[DFT (PBEsol)] Sn3PtS5Se3 in Pm, P substituting for S (site 1 of 5), 1 in 10 (remark: doubtful): net spin moment of the cell = 0.257 μB, largest spin moment on one atom = 0.105 μB
[HSE06 hybrid DFT] Sn₂AgAs₃ in No. 9, sulfur incorporated on the arsenic sublattice (site 1 of 3), substitution level 1/18: theoretical gap between filled and empty levels = 0.000 eV
[r2SCAN meta-GGA] CuPd₇As₂ in No. 139, silicon incorporated on the arsenic sublattice, substitution level 1/6: substitution energy = -0.87 eV
[DFT (PBEsol)] LaTa6Sn6 in P6/mmm, neutral Ta vacancy, 26-atom cell: density of states within about 0.4 eV of the Fermi level = 0.521 states/eV per atom